Calculated properties

According to HSE06 + SOC, conduction-band electrons in Sn(PO<sub>4</sub>)F (space group Pnma) has a Seebeck coefficient at 900 K (doping 1e+18 per cm³) of -544 μV/K, a Seebeck coefficient at 900 K (doping 1e+19 per cm³) of -347 μV/K and a Seebeck coefficient at 900 K (doping 1e+20 per cm³) of -164 μV/K.
According to r2SCAN + SOC, conduction-band electrons in barium bismuth niobate (BaBi<sub>2</sub>Nb<sub>2</sub>O<sub>9</sub>) (space group I4/mmm) has a Seebeck coefficient at 900 K (doping 1e+18 per cm³) of -656 μV/K, a Seebeck coefficient at 900 K (doping 1e+19 per cm³) of -458 μV/K, a Seebeck coefficient at 900 K (doping 1e+20 per cm³) of -266 μV/K and a Seebeck coefficient at 900 K (doping 1e+21 per cm³) of -108 μV/K.